DFT results

CHCF2* dissociation to CCF2* + H* at the (100) surface of rhodium by rev-vdW-DF2 (remark: this method missed its lab check) => activation barrier from the adsorbed reactant 0.36 eV
reaction Ru(acac)2(CO)2* → Ru(acac)(CO)2* + acac* on Ru(10-15) precovered with 8.9 H per nm², 1.69 nm² cell, acac: acetylacetonate by RPBE//rev-vdW-DF2 (remark: the barrier may be too high, as the path starts above the reactants' lowest state; DFT didn't follow the whole path; the reactant is unbound in this method, so this means little) => activation barrier from the adsorbed reactant 1.18 eV
reaction MoCp(CO)2(NO)* → MoCp(CO)(NO)* + CO* on Mo(110) precovered with 9.1 NH per nm², surface cell area 1.75 nm² by optB88-vdW//rev-vdW-DF2 (remark: the same calculation in rev-vdW-DF2 missed its lab check on clean surfaces' barriers; the layer has a lower arrangement that the search missed; the barrier may be too high, as the path starts above the reactants' lowest state) => activation barrier from the adsorbed reactant 1.29 eV, energy of the transition state relative to the gas-phase reactant -3.72 eV, energy of the transition state less that on the clean surface, both relative to the gas 1.71 eV
COOH* dissociation to CO2* + H* at the (100) surface of iridium by RPBE//rev-vdW-DF2 => activation barrier from the adsorbed reactant 1.16 eV